adsorbate-free GaAs(110), reaction Mg (adatom) + Ga (top layer) → Mg (top layer) + Ga (adatom) (incorporation of an adatom), surface cell area 1.35 nm²
functional: HSE06-D3(BJ)//r2SCAN+rVV10
remark: not checked against measurements
ΔE_inc (negative if favourable): -0.41 eV

zinc-blende SiGe, Ga_Si-Ga_Si complex, an ordered alloy, charge -1, spin 1/2, about C2v symmetry, nucleus: Si with 4 Ge at 2.40 Å, 6.05 Å from the atom with the most spin, mean of 2 alike
functional: PBEsol on HSE06 geometries
remark: the cell is far too small for this state; the isotropic part lacks core polarization
isotropic ²⁹Si hyperfine parameter A_iso: -4.62 MHz
axial component b of the ²⁹Si hyperfine tensor (A∥ = a + 2b): -2.68 MHz

amorphous gallium-zinc oxide (5:1 Ga:Zn), O atom (bonded to 3 Ga; 2.41 Å from the defect) at interstitial H (charge -1; as H on metal; nearest metals Zn at 1.6 Å, Ga at 1.7 Å, Ga at 3.0 Å, Ga at 3.1 Å and Ga at 3.6 Å)
functional: LAK on r2SCAN geometries
remark: such values missed their lab check; a learned potential made the glass; usually not the lowest form at this charge
electric quadrupole coupling constant C_Q of the O-17 nucleus: 5.14 MHz

complex formation in water (C2H4NO2⁻ + [Mo(H2O)6]³⁺ ⇌ [Mo(C2H4NO2)(H2O)4]²⁺ + 2 H2O), ligand, in any protonation state: glycinate
functional: ωB97M-V/SMD//B3LYP-D4 with no outer waters
remark: this method missed its lab check; the method's mean absolute error on like measurements is 9.3 log units
log10 of the stability constant at 25 °C: 21.1
standard Gibbs energy of reaction (Δ_rG°) at 25 °C: -120.2 kJ/mol

the aqueous oxidation of the Ge-Sn bond of GeH2(OH)-SnH3 (a cluster model of GeSn) by H2O2, 3 further explicit waters, etchant at 1 mol/L, multistep oxidation
functional: LC-ωPBE-D3(BJ)/SMD//B3LYP-D4
remark: this method missed its lab check
Gibbs energy of activation at 25 °C taken as the largest increase from the reactants or any preceding minimum: 146.0 kJ/mol
base-10 logarithm of the per-bond Eyring rate in s⁻¹ at 25 °C and an etchant concentration of 1 mol L⁻¹: -12.8

formation of [Ru(C10H12N2O8)(OH)]²⁻(aq) and H⁺(aq) from [Ru(C10H12N2O8)(H2O)]⁻(aq), ligand, in any protonation state: ethylenediaminetetraacetate
functional: ωB97M-V/SMD//B3LYP-D4 with no outer waters and a literature proton hydration energy
remark: this method missed its lab check; the method's mean absolute error on like measurements is 4.1 log units
acidity constant pK_a at 25 °C: 8.7
standard Gibbs energy of reaction (Δ_rG°) at 25 °C: 49.8 kJ/mol

hafnium(IV) silicate (I41/amd), Ti_i defect, lowest-energy state along the hop path
functional: DFT-PBEsol
remark: depends on the cell's size; a rival form or path lies close; not checked against measurements
trace of the relaxation volume tensor for q = +4, E_F at the VBM: 14.4 Å3
relaxation volume (charge state +4, electron reservoir at the CBM): 29.0 Å3

Pd in place of one Si atom 0.6 Å below the Ni-terminated δ-Ni2Si(100) surface, axes b < a < c
functional: RPBE on rescaled rev-vdW-DF2 geometries
remark: the same calculation in rev-vdW-DF2 missed its lab check on pure metals
segregation energy ΔE_seg referenced to a like site 3.5 Å beneath the surface (negative values favour this site): -0.05 eV

free-standing (001) slab of polar orthorhombic (Pca21) ZrO2 with 6 cation layers, [001] polar axis, NH groups replacing oxygen one for one, 1 per 27 Å² on each face, face polarity from the unrelaxed cut
functional: r2SCAN on r2SCAN+rVV10 geometries
remark: not checked against measurements; the film left that phase as it relaxed, and what it became depends on the search; rough, as the bare film leaves this phase
ΔE per O → NH substitution vs. the bare slab (NH3 in, H2O out, negative if favorable): 1.174 eV

a single Hf adatom on Rh(110)
functional: DFT-PBEsol
remark: the adatom is metastable, as it's lower once it enters or rearranges the surface
place-exchange energy with a surface atom: -0.433 eV

indium monophosphide, Mn_In defect, M_tot = 4 μ_B at q = 0, M_tot = 5 μ_B at q = -1
functional: DFT-HSE06
remark: depends on the cell's size; such energies were too low in their lab check
vertical emission energy for radiative capture of an electron by the defect in charge state 0: 1.13 eV
vertical photoionisation energy for electron release from charge state -1: 1.25 eV
vertical optical emission energy, defect to valence band, charge -1 before capture: 0.10 eV
vertical photoionization energy for hole emission from charge state 0: 0.22 eV

rutile GeO2 (P42/mnm), Fe on Ge's site, charge +1, spin 3/2, about D2h symmetry, nucleus: O with 3 Ge at 1.88 to 1.91 Å, 3.92 Å from the atom with the most spin, mean of 8 alike
functional: r2SCAN on HSE06 geometries
eQV_zz/h at the ¹⁷O nucleus: 7.81 MHz
spin density integrated over the atom's Voronoi cell: 0.004 electrons

Ta(CH3)3Cl2 + HBr → Ta(CH3)3BrCl + HCl (gas-phase protonolysis)
functional: ωB97M-V//ωB97X-D3(BJ)
remark: this method missed its lab check on transition metals' reaction enthalpies
298 K reaction enthalpy: 5.2 kJ/mol
ΔG of reaction at 100 °C and 1 bar: 3.4 kJ/mol
ΔG of reaction at 200 °C and 1 bar: 3.0 kJ/mol
ΔG of reaction at 300 °C and 1 bar: 2.6 kJ/mol
ΔG of reaction at 400 °C and 1 bar: 2.2 kJ/mol

monoclinic hafnium(IV) oxide (P21/c), F_O-S_O complex, minimum-energy configuration at every charge state
functional: DD-r2SCAN
remark: not checked against measurements
lowest principal value of the elastic dipole tensor for q = -1, E_F = E_VBM (positive = expansive): 8.0 eV
middle eigenvalue of the elastic dipole tensor, charge state -1, E_F at the valence band maximum (positive for lattice expansion): 18.2 eV
largest principal value of the elastic dipole tensor in charge state -1 with the Fermi level at the VBM (positive for lattice expansion): 23.9 eV

AlGa7As8 (F-43m), Ba_Ga defect, ordered alloy, Wyckoff 24g, coordinated by 4 As at an average 2.46 Å, chemical potentials set to the elemental phases (all Δμ = 0)
functional: DFT-HSE06
remark: not converged with the cell's size; not checked against measurements
ΔE_f(q = +1) with the Fermi energy at the VBM: 1.34 eV

aqueous Si(GeH3)(OH)2-GeH3 + HF reaction (Si–Ge cleavage, SiGe cluster model), etchant 1 mol dm⁻³, 1 additional explicit solvent water, associative mechanism
functional: ωB97M-V/C-PCM//B3LYP-D4
remark: this method missed its lab check
ΔG_RC relative to isolated reactants (T = 25 °C): 23.1 kJ/mol
relative Gibbs free energy of TS1 (Si-F bond forming and 2 H transfers, 25 °C, separated reactants set to zero): 83.2 kJ/mol
ΔG(INT) vs. separated reactants (adduct, 25 °C): 55.0 kJ/mol
relative Gibbs energy of TS2 (Si-Ge cleavage and H transfer, 25 °C, separated reactants = 0): 85.1 kJ/mol
Gibbs energy ΔG of the post-reactive complex relative to the reactants at infinite separation (25 °C): -97.8 kJ/mol